Simulation summary

r2SCAN-L gives HfNiP [P-6m2] (-2.4% biaxial strain in the (0001) plane) an electronic DOS in a window of about ±0.2 eV centered on the Fermi energy of 0.515 states/eV per atom, a mean carrier speed at the Fermi energy of 4.436 10⁵ m/s, a strain energy per atom of 22.30 meV per atom and a half-trace of the in-plane stress tensor (compression negative) of -10.72 GPa.
DFT (PBEsol) predicts that intermetallic NiAuSn [I4/mmm, No. 139] has an electronic DOS in a window of about ±0.2 eV centered on the Fermi energy of 0.662 states/eV per atom, a G$_{H}$ of 28.88 GPa, a Hill Young's modulus E$_{H}$ of 80.65 GPa, a C$_{11}$ of 166.2 GPa, a C$_{12}$ of 98.30 GPa and a C$_{13}$ of 109.6 GPa.
r2SCAN+D3(BJ)-ATM gives D0a TiCu$_{3}$ an electronic DOS in a window of about ±0.2 eV centered on the Fermi energy of 0.610 states/eV per atom.
DFT (PBEsol) predicts that AuCd-type MoPt (+3.6% shear strain between [010] and [001]) has an electronic DOS in a window of about ±0.2 eV centered on the Fermi energy of 0.731 states/eV per atom, a mean carrier speed at the Fermi energy of 3.739 10⁵ m/s, a strain energy per atom of 8.472 meV per atom and a shear component of the stress tensor of 5.026 GPa.
LDA (VWN) gives antiperovskite Mn3InN [Pm-3m] an electronic DOS in a window of about ±0.2 eV centered on the Fermi energy of 1.205 states/eV per atom, a degree of spin polarisation around E$_{F}$ of -43.17 % and a highest spin moment of any atom of 2.651 μ_B.
BEEF-vdW predicts that palladium telluride (PdTe$_{5}$) [P2/m, No. 10] has an electronic DOS in a window of about ±0.2 eV centered on the Fermi energy of 0.451 states/eV per atom.
optB88-vdW predicts that intermetallic Y$_{2}$Ir$_{2}$In [Immm, No. 71] (+3% biaxial strain in the (100) plane, other dimensions held) has an electronic DOS in a window of about ±0.2 eV centered on the Fermi energy of 0.744 states/eV per atom.
r2SCAN meta-GGA predicts that intermetallic IrNiCu [I4mm, No. 107] has an electronic DOS in a window of about ±0.2 eV centered on the Fermi energy of 1.232 states/eV per atom and a mean carrier speed at the Fermi energy of 2.705 10⁵ m/s.
rSCAN predicts that Hf2C [P-31m] (on the lattice of Ta2C) has an electronic DOS in a window of about ±0.2 eV centered on the Fermi energy of 0.814 states/eV per atom.
r2SCAN+SOC predicts that intermetallic BaCuZnAl [R3m, No. 160] has an electronic DOS in a window of about ±0.2 eV centered on the Fermi energy of 0.540 states/eV per atom and a mean carrier speed at the Fermi energy of 4.717 10⁵ m/s.
r2SCAN+SOC gives Ba2N2H [C2/c] (-2% biaxial strain in the (001) plane) an electronic DOS in a window of about ±0.2 eV centered on the Fermi energy of 0.350 states/eV per atom, a strain energy per atom of 2.623 meV per atom and a half-trace of the in-plane stress tensor (compression negative) of -1.138 GPa.
optPBE-vdW gives palladium indium oxide (PdInO$_{2}$) [P6$_{3}$/mmc, No. 194] an electronic DOS in a window of about ±0.2 eV centered on the Fermi energy of 0.177 states/eV per atom.